hexagonal gallium nitride, cadmium incorporated on the gallium sublattice paired with silicon incorporated on the gallium sublattice, charge +1, spin 1/2, about C1 symmetry, nucleus: Ga with 4 N at 1.92 to 1.99 Å, 1.95 Å from the atom with the most spin by HSE06 hybrid DFT → quadrupole coupling eQVzz/h of ⁶⁹Ga -15.4 MHz, field-gradient asymmetry η 0.65, net spin on the atom (in its Voronoi cell) -0.005 electrons, net s spin on the atom (in its PAW sphere) -0.005 electrons, net p spin on the atom (in its PAW sphere) -0.007 electrons, net d spin on the atom (in its PAW sphere) 0.008 electrons